Calculations on Cs₄NiOF₄ (space group P4/nmm, no. 129) with r²SCAN+U yield a cell volume per atom of 22.7 Å^3/atom.
Calculations on Na3TaS4 (space group P-421c) with PBE yield a cell volume per atom of 23.8 Å^3/atom.
Calculations on TiBrClF (space group P4₂mc, no. 105) with r²SCAN+rVV10 (remark: the magnetic order is undecided) yield a maximum atomic magnetic moment μ_max of 0.67 Bohr magnetons, a magnetisation μ0M of 0.13 T and an energetic preference for ferromagnetism over the lowest-lying alternative ordering of 0.1 meV per magnetic atom.
Calculations on HfNi₂Al₅ (space group I4/mmm, no. 139) with r2SCAN yield a formation energy of -0.58 eV per atom.
With PBEsol, we obtain for BaRh3P3 (space group Fmmm) a ρ of 6.24 g cm⁻³ and an electronic density of states at the Fermi level N(EF) of 0.46 per eV per atom.
Calculations on CrTh2ReN6 (space group Fm-3m) with r2SCAN yield a ρ of 11.17 g cm⁻³, an atomisation energy per atom of 6.23 eV per atom and an electronic density of states at the Fermi level N(EF) of 0.12 per eV per atom.
With r²SCAN+rVV10, we obtain for CuGa₂O₄ (copper(II) gallate) (space group I4₁/amd, no. 141) a maximum atomic magnetic moment μ_max of 0.69 Bohr magnetons, a magnetisation μ0M of 0.00 T and an energetic preference for ferromagnetism over the lowest-lying alternative ordering of -4 meV per magnetic atom.
With r2SCAN, we obtain for CoPtO₄ (space group Pmn2₁, no. 31) a cell volume per atom of 9.6 Å^3/atom.
With r2SCAN, we obtain for NbAuGe (space group Pnma, no. 62) a net magnetization of 0.00 μB per atom.
With r²SCAN+rVV10, we obtain for KNa₃WO₅ (space group C2/m, no. 12) a K0 of 58 GPa.
With r²SCAN+U, we obtain for Mn5O8 (space group C2/m) a Li insertion capacity of 65 mAh/g and an average Li intercalation voltage of 2.75 V.
With r2SCAN, we obtain for monoclinic indium germanate a formation energy of -1.84 eV per atom.
Calculations on Os₂Al₃ (space group I4/mmm, no. 139) with r2SCAN yield a modulus of rigidity of 131 GPa and an E of 328 GPa.
Calculations on CsGaS₂-mC16 (space group C2/c, no. 15) with r2SCAN yield a formation energy of -1.25 eV per atom.
Calculations on Gd2MgPb2 (space group P4/mbm) with r2SCAN yield a ρ of 8.88 g cm⁻³, an atomisation energy per atom of 3.63 eV per atom and an electronic density of states at the Fermi level N(EF) of 0.27 per eV per atom.
Calculations on MnIr₃Pt₂Cu₂ (space group P4mm, no. 99) with r2SCAN yield a cell volume per atom of 13.8 Å^3/atom.